DFT results

[TASK] (010) aluminium niobate surface (P2₁2₁2, No. 18), 9.9 Å film: ionization energy = 6.72 eV
[MS-PBEl] (100) Sr₂Cu₂ZnO₂S₂ surface (I4/mmm, No. 139), 7.9 Å film: ionization energy = 3.98 eV
[r2SCAN meta-GGA] (110) ThTlTe₂Br surface (P2₁/m, No. 11), 8.0 Å film: ionization energy = 5.83 eV
[DFT (PBEsol)] CuInS2, (010) film, about 8 Å thick (on the ordered crystal's own axes), with Te for the outermost S: ionization energy = 5.19 eV
[r2SCAN meta-GGA] (112̄0) Ca₃SeC₃ surface (P6̄m2, No. 187), 10.1 Å film: ionization energy = 3.29 eV
[TM] (010) HgGa₂Se₂ surface (C2/m, No. 12), 3.7 Å film: ionization energy = 5.05 eV
[r2SCAN meta-GGA] (112̄0) ZnMoN₂ surface (P6₃mc, No. 186), 4.3 Å film: ionization energy = 4.76 eV
[WC] (001) LiCaSb surface (Pnma, No. 62), 4.1 Å film: ionization energy = 2.99 eV
[DFT (PBEsol)] Hf2TiS4Se2, sheet: ionization energy = 5.66 eV
[HISS] WSTe, neutral antisite W on the Te sublattice (W_Te) in a sheet, 48-atom cell (remark: doubtful): ionization energy = 5.87 eV
[mBEEF] (010) ordered CdS₀.₂Se₀.₄Te₀.₄ surface (Cm, No. 8), 8.8 Å film: ionization energy = 5.95 eV
[HSE06+D3] Mo₃S₃SeTe₂ (Cm, No. 8), 2D sheet, 2 layers (remark: doubtful): ionization energy = 4.34 eV